First-principles data

Task: estimate the PBEsol ΔSCF on HSE06 geometries result for an O atom (bonded to 1 H at 0.98 Å, 1 Zn at 1.95 Å and 1 Hf at 2.15 Å; bonded to the added H; 0.2 Å into the amorphous HfO2 from the interface) at an O vacancy with added H (charge +3; 1.0 Å into the amorphous HfO2 from the interface) in a stack of bilayer of a-HfO<sub>2</sub> on top of a-InGaZn<sub>4</sub>O<sub>7</sub> (remark: atoms' shifts narrowly missed their lab check; one small model of the interface; includes a wider rearrangement of the stack; atoms move off their sites; the passivant doesn't stay bonded at the defect).
Answer: change in the same atom's O 1s binding energy on introducing the defect 2.08 eV, O 1s initial-state shift referenced to the same atom without the defect 1.37 eV and O 1s ΔBE, final-state part (with defect minus without, same atom) 0.71 eV

Task: estimate the HSE06 ΔSCF on r²SCAN geometries result for an O atom (neighbours In at 2.07 Å (which has 5 O), In at 2.15 Å (5 O), In at 2.21 Å (6 O), In at 2.30 Å (6 O)) in amorphous In2O3 (defect-free, quenched sample 5) (remark: not checked against measurements; a learned potential made the glass).
Answer: oxygen 1s core-level binding energy minus its mean value in the film without defects 0.26 eV

Task: estimate the PBEsol ΔSCF on r²SCAN+rVV10 geometries result for an O atom (in C3H8O2V; bonded to C and V; accepting an H bond from O) of the adsorbed product of the step O-VO(OiPr)2* → O-VHO(OiPr)* + Me2C=O (earlier: VO(OiPr)3 binds at O-H and loses OiPr as iPrOH) on α-cristobalite SiO2(101) with 4.9 single silanols per nm² (coverage 0.61 per nm²) (remark: not checked against measurements; the product may have lower forms).
Answer: core-level O 1s binding-energy shift (relative to O bonded to C and V in gaseous VO(OiPr)3) 0.92 eV

Task: estimate the PBEsol ΔSCF on r²SCAN geometries result for Si incorporated on the Zr sublattice neighboring La incorporated on the Zr sublattice in monoclinic O<sub>2</sub>Zr (P2<sub>1</sub>/c) (charge -1, atom: O with 1 Si at 1.67 Å, 1 Zr at 2.15 Å and 1 La at 2.39 Å, 1.7 Å from the defect) (remark: such values missed their lab check).
Answer: O 1s core-level shift relative to the same site in the perfect crystal 0.49 eV and O 1s BE shift referenced to the mean over O sites in the pristine host 0.27 eV